Calculated properties

## Zr$_3$NbN$_4$ (Pm$\bar{3}$m), with the lattice vectors of Ti$_3$NbN$_4$
GGA-PBEsol results
mean density of states in a window of roughly ±0.2 eV centred on E$_F$: 0.320 states/eV per atom

## Zr$_5$In (Cmmm)
LDA (VWN) results
remark: doubtful: the average over energy may be far from the value at the Fermi level itself, and can even change the other way
mean density of states in a window of roughly ±0.2 eV centred on E$_F$: 1.200 states/eV per atom

## NaHfS2 (R-3m)
OFR2 results
mean density of states in a window of roughly ±0.2 eV centred on E$_F$: 0.332 states/eV per atom
average Fermi velocity: 6.058 10⁵ m/s

## PtNi$_5$ (P$\bar{6}$m2), with the lattice vectors of CoNi$_5$
LDA results
mean density of states in a window of roughly ±0.2 eV centred on E$_F$: 1.797 states/eV per atom
spin polarization near the Fermi level: -76.96 %
largest local spin magnetic moment μ$_{spin}$: 0.606 Bohr magnetons

## Si$_7$C (P$\bar{4}$m2), under an applied pressure of 10 GPa
r²SCAN results
mean density of states in a window of roughly ±0.2 eV centred on E$_F$: 0.038 states/eV per atom

## AlB$_3$P$_2$As$_2$ (P3m1), biaxial ε$_∥$ = -1%, (0001) plane
r²SCAN results
mean density of states in a window of roughly ±0.2 eV centred on E$_F$: 0.153 states/eV per atom
strain energy per atom: 2.410 meV atom⁻¹
mean in-plane stress σ$_∥$ (positive = tensile): -2.659 GPa

## V2WB6 (R-3m)
rSCAN results
mean density of states in a window of roughly ±0.2 eV centred on E$_F$: 0.425 states/eV per atom

## HfIr$_2$B$_2$ (I4/mmm)
BEEF-vdW results
mean density of states in a window of roughly ±0.2 eV centred on E$_F$: 0.254 states/eV per atom

## Co$_5$Al (Cmmm)
GGA-PBEsol results
mean density of states in a window of roughly ±0.2 eV centred on E$_F$: 1.283 states/eV per atom
spin polarization near the Fermi level: -62.15 %
Hill shear modulus: 90.41 GPa
Hill-averaged Young's modulus: 237.4 GPa
largest local spin magnetic moment μ$_{spin}$: 1.417 Bohr magnetons
Poisson's ratio (Voigt–Reuss–Hill average): 0.313

## Sr2MnO3 (Immm), +1% uniaxial strain along [010], other dimensions held
MS1 results
mean density of states in a window of roughly ±0.2 eV centred on E$_F$: 0.127 states/eV per atom
spin polarization near the Fermi level: 11.35 %
largest local spin magnetic moment μ$_{spin}$: 3.218 Bohr magnetons

## Hf$_2$PdSi$_2$ (Immm)
r2SCAN-L results
mean density of states in a window of roughly ±0.2 eV centred on E$_F$: 0.533 states/eV per atom

## Hf$_3$TaC$_4$ (I4/mmm)
GGA-PBEsol results
mean density of states in a window of roughly ±0.2 eV centred on E$_F$: 0.202 states/eV per atom
Hill shear modulus: 209.9 GPa
Hill-averaged Young's modulus: 501.6 GPa
C$_{11}$: 590.8 GPa
C$_{12}$: 112.3 GPa
C$_{13}$: 114.2 GPa

## L11 CuNi
HSE results
mean density of states in a window of roughly ±0.2 eV centred on E$_F$: 0.150 states/eV per atom
spin polarization near the Fermi level: 43.93 %
largest local spin magnetic moment μ$_{spin}$: 1.143 Bohr magnetons

## Sn2GeSi (C2), +1.2% uniaxial strain along [100]
GGA-PBEsol results
mean density of states in a window of roughly ±0.2 eV centred on E$_F$: 0.023 states/eV per atom
strain energy per atom: 1.086 meV atom⁻¹
longitudinal stress in uniaxial tension (+) or compression (−): 1.042 GPa

## Mo6Sn2O (Fm-3m)
r2SCAN+rVV10 results
mean density of states in a window of roughly ±0.2 eV centred on E$_F$: 0.898 states/eV per atom

## WTiN (P2/m), with the lattice vectors of WMoN
GGA-PBEsol results
mean density of states in a window of roughly ±0.2 eV centred on E$_F$: 0.649 states/eV per atom
directionally averaged bare plasma frequency: 4.001 eV
orientation-averaged ρλ product: 10.93 10⁻¹⁶ Ω m²

## Sr$_2$IrNi (R3m)
r2SCAN+rVV10 results
mean density of states in a window of roughly ±0.2 eV centred on E$_F$: 1.261 states/eV per atom
average Fermi velocity: 2.268 10⁵ m/s

## RhAg$_4$ (I4/m), +2.4% uniaxial strain parallel to [001]
HISS results
mean density of states in a window of roughly ±0.2 eV centred on E$_F$: 0.277 states/eV per atom
strain energy per atom: 1.862 meV atom⁻¹
longitudinal stress in uniaxial tension (+) or compression (−): 1.426 GPa

## ZnRhF$_6$ (R$\bar{3}$)
WC results
mean density of states in a window of roughly ±0.2 eV centred on E$_F$: 0.818 states/eV per atom
spin polarization near the Fermi level: -92.27 %
largest local spin magnetic moment μ$_{spin}$: 0.591 Bohr magnetons

## Zr$_3$AlC (Pm$\bar{3}$m)
LAK results
mean density of states in a window of roughly ±0.2 eV centred on E$_F$: 0.431 states/eV per atom

## SrAu5 (F-43m)
GGA-PBEsol results
remark: doubtful
mean density of states in a window of roughly ±0.2 eV centred on E$_F$: 0.348 states/eV per atom

## TaV$_2$W$_2$Mo (Amm2), with the lattice vectors of TaNb$_2$W$_2$Mo
r²SCAN results
mean density of states in a window of roughly ±0.2 eV centred on E$_F$: 1.015 states/eV per atom
directionally averaged bare plasma frequency: 5.646 eV
orientation-averaged ρλ product: 7.574 10⁻¹⁶ Ω m²

## CrNb (Pm$\bar{3}$m)
r²SCAN results
mean density of states in a window of roughly ±0.2 eV centred on E$_F$: 0.862 states/eV per atom
average Fermi velocity: 5.429 10⁵ m/s

## PtIn2 (Fm-3m), +3% shear strain between [110] and [001]
LDA results
mean density of states in a window of roughly ±0.2 eV centred on E$_F$: 0.371 states/eV per atom
average Fermi velocity: 11.46 10⁵ m/s
strain energy per atom: 1.803 meV atom⁻¹
τ: 0.914 GPa